Calculated properties

We ran r2SCAN+rVV10 on a (111) slab of cubic Sc₆Ru₇Al₁₆ in Fm3̄m and found that its surface energy is 2.0 J m⁻².
We ran r2SCAN+rVV10 on a (001) slab of tetragonal GaSn₂Sb in I4̄2d and found that its surface energy is 0.7 J m⁻².
When the (0001) surface of SnTa3S6 in P63/mcm is calculated with r2SCAN+rVV10, the surface energy is 0.3 J m⁻².
We ran r2SCAN on a (111̄) slab of monoclinic Bi₇FeAl₈(BO₃)₁₆ in C2 (remark: may be polar) and found that its surface energy is 1.0 J m⁻².
We ran r2SCAN on a (111) slab of tetragonal Pt₅SnSi in P4/mmm and found that its surface energy is 1.7 J m⁻².
We ran r2SCAN on a (102) slab of tetragonal Pt₅GeP in P4/mmm (remark: perhaps lowered by a distortion) and found that its surface energy is 0.9 J m⁻².
When a (100) slab of monoclinic sodium zinc orthophosphate (NaZnPO₄) in P2₁/c is calculated with r2SCAN+rVV10, the surface energy is 0.7 J m⁻².
When a (110) slab of FeSi-type osmium monosilicide in P2₁3 is calculated with r2SCAN, the surface energy is 2.4 J m⁻².
When a (211) slab of tetragonal In₅Bi₃ in I4/mcm is calculated with r2SCAN+rVV10, the surface energy is 0.5 J m⁻².
When a (101) slab of tetragonal La₃In₄Ge in I4/mcm is calculated with r2SCAN+rVV10, the surface energy is 1.1 J m⁻².
We ran r2SCAN on a (140) slab of orthorhombic UFeAl in Amm2 and found that its surface energy is 1.5 J m⁻².
When a (010) slab of orthorhombic Pt₃SnBi₂ in Cmcm is calculated with r2SCAN+rVV10, the surface energy is 1.0 J m⁻².
We ran r2SCAN on a (110) slab of orthorhombic TiMnSi₂ in Pbam and found that its surface energy is 1.9 J m⁻².
We ran r2SCAN on a (101) slab of orthorhombic La₂Pt₃Si in Pmm2 and found that its surface energy is 1.2 J m⁻².
We ran r2SCAN on the (132) surface of MgSiO3 post-perovskite in Cmcm and found that its surface energy is 0.9 J m⁻².
When a (132) slab of orthorhombic Al₅Sb₃Te₃ in Pmm2 is calculated with r2SCAN, the surface energy is 0.5 J m⁻².
When the (001) surface of As4Se4 in P21/c is calculated with r2SCAN+rVV10, the surface energy is 0.2 J m⁻².
We ran r2SCAN on a (110) slab of orthorhombic Zn₂GaO₂N in Cmc2₁ and found that its surface energy is 1.4 J m⁻².
We ran r2SCAN on a (111) slab of tetragonal TmPd₆Bi in P4/mmm and found that its surface energy is 1.4 J m⁻².
When the (11-22) surface of Y5Ge3N in P63/mcm is calculated with r2SCAN+rVV10, the surface energy is 1.4 J m⁻².
When a (110) slab of monoclinic Ag₂SnTe₂S in Cc is calculated with r2SCAN, the surface energy is 0.2 J m⁻².
When a (112) slab of tetragonal ordered Hg₀.₁₂₅Zn₀.₈₇₅SnAs₂ in I4̄ is calculated with r2SCAN, the surface energy is 0.7 J m⁻².
When a (112) slab of orthorhombic Fe₃Co₅ in Cmmm is calculated with r2SCAN, the surface energy is 2.8 J m⁻².
When a (101) slab of tetragonal iron hemiboride in I4/mcm is calculated with RPBE, the surface energy is 2.4 J m⁻².